DFT results

crystal, space group, system, theory, remark, result, measured
moissanite-6H (SiC), -, "P dopant on a Si site (site 1 of 3), 1 in 24", RPBE, -, calculated widest gap near the Fermi level 1.653 eV; calculated gap between filled and empty levels 0.000 eV, "undoped SiC (6H, P63mc): band gap = 2.9 eV (298 K)"
orthorhombic Al2SeS, "Pmn2_1, orthorhombic", "(100) facet, 11.2 Å film", PBE0@PBE, -, calculated band gap 2.6 eV, -
tetragonal AuCu2AsSe4, "P-42m, tetragonal", -, PET-OMat-S (machine-learned potential), -, shear modulus (Hill average) 10.64 GPa; Young's modulus (Hill average) 30.15 GPa; elastic constant C11 74.03 GPa; elastic constant C12 54.36 GPa; elastic constant C13 52.45 GPa; elastic constant C33 73.83 GPa, -
beta-Sn3N4, -, -, DFT (PBEsol), -, lattice constant a 8.831 Å; lattice constant c 3.436 Å; density 5.898 g/cm³; mean distance to the nearest neighbour 2.030 Å; mean distance from Sn to its 4 nearest neighbours 2.040 Å, "Sn3N4 (γ, spinel, Fd-3m): density = 7.42 g/cm³"
B27 TiSi, -, "(100) facet, 12.8 Å film", DFT-LDA, -, surface energy 2.7 J/m², -
RbAgHfTe3, P21/m, "(010) surface, 12.5 Å film", LAK, doubtful: it includes the strain energy of another functional's geometry, surface energy 0.2 J/m², -
trigonal GaAlNAs, "P3m1, trigonal", "(11-20) facet, 5.3 Å film", DFT (PBEsol), -, mean distance to the nearest neighbour 2.015 Å; distance between the film's outermost nuclei 4.533 Å; shortest distance between two atoms 1.828 Å, -
InSbSe3, -, "P dopant on a Se site (next to 3 Sb) in a sheet, 4.76% P", DFT (PBE), doubtful, work function 5.6 eV, -
monoclinic InGa2As3, "Cm, monoclinic", "neutral As-site vacancy (next to 3 Ga and 1 In), 30-atom cell, from the pure elements", revPBE+D3, doubtful: it includes the strain energy of another functional's geometry, formation energy 2.5 eV, -
trigonal AuCuSn2, "P-3m1, trigonal", -, PET-OMat-S (machine-learned potential), -, elastic constant C44 31.59 GPa, -
In3GaTe2Se2, Cm, -, PET-OMat-S+D3(BJ) (machine-learned potential), -, bulk modulus 26 GPa, -
rhombohedral ScGaF6, "R-3, rhombohedral", -, PW91, -, formation energy -3.3 eV per atom, -
trigonal InBP2, "P3m1, trigonal", "(11-20) facet, 5.5 Å film", WC, doubtful, work function 5.0 eV, -
Ge2Sb2Se5, P-3m1, "sheet, 2 layers", r2SCAN+rVV10, -, mean distance to the nearest neighbour 2.788 Å; height between the outermost atoms 29.50 Å; mean spacing of the layers 16.19 Å, -
rhombohedral Bi2SSeTe, "R3m, rhombohedral", "sheet, 3 layers", PBE+D3(BJ), -, mean distance to the nearest neighbour 2.896 Å; height between the outermost atoms 26.26 Å; mean spacing of the layers 9.552 Å, -
In4GaP4As, Cm, "(010) surface, 4.1 Å film", PBE+D3(BJ), doubtful: it includes the strain energy of another functional's geometry, surface energy 0.7 J/m², -
hexagonal NbWS4, "P-6m2, hexagonal", "neutral Nb-site vacancy, 24-atom cell, from the pure elements", DFT (PBE), doubtful: it includes the strain energy of another functional's geometry, formation energy 5.4 eV, -
Pt2Mo-type VNi2, -, "(001) facet, 11.3 Å film", DFT (PBEsol), -, density of states within about 0.2 eV of the Fermi level 1.216 states/eV per atom, -
hexagonal MoRuN2, "P6_3/mmc, hexagonal", "(11-20) facet, 4.3 Å film", PW91, -, work function 4.2 eV, -
rhombohedral Bi2AlGaO6, "R3, rhombohedral", -, r2SCAN+rVV10, -, electron effective mass 0.45 electron masses, -
rhombohedral LiOsO3, "R-3c, rhombohedral", -, DFT (PBE), -, density of states within about 0.4 eV of the Fermi level 0.567 states/eV per atom, -
rhombohedral Li2TaNbO6, "R3, rhombohedral", -, MACE-MPA-0 (machine-learned potential), -, formation energy -2.8 eV per atom, -
rhombohedral In5P2As3, "R3m, rhombohedral", -, MACE-MPA-0+D3(BJ) (machine-learned potential), -, formation energy -0.2 eV per atom, -
hexagonal LiNbO2, "P6_3/mmc, hexagonal", "(11-20) facet, 4.3 Å film", hybrid DFT (HSE06), -, electron affinity 2.6 eV, -
Mg2CdZnO4, P4mm, "(110) surface, 6.6 Å film", HSE06@PBE, -, calculated smallest direct gap 3.223 eV, -
tetragonal Ba2IrO4, "I4/mmm, tetragonal", "(001) facet, 6.5 Å film", DFT-LDA, -, work function 2.3 eV, -
SrCuSb, P63/mmc, -, DFT (PBEsol), -, density of states within about 0.4 eV of the Fermi level 0.247 states/eV per atom, -
monoclinic In2Al2N3As, "Cm, monoclinic", "(010) facet, 8.8 Å film", DFT-LDA, -, electron affinity 4.6 eV, -
CdHg2SeTe2, P3m1, "(11-20) surface, 9.2 Å film", r2SCAN+rVV10, -, electron affinity 4.2 eV, -
B2 CoFe, -, "(110) facet, 12.1 Å film", DFT-LDA, -, density of states within about 0.2 eV of the Fermi level 0.777 states/eV per atom; spin polarisation near the Fermi level -55.73 %; largest spin moment on one atom 2.809 μB, -
CoCl2, C2/m, -, rVV10, -, largest spin moment on one atom 2.475 μB, "CoCl2 (rhombohedral, R-3m): ordered moment = 3.1 μB (for Co, neutron diffraction)"
trigonal MoSTe, "P-3m1, trigonal", "Se dopant on a Te site, 1 in 8", PBE+D3(BJ), -, substitution energy -0.8 eV, -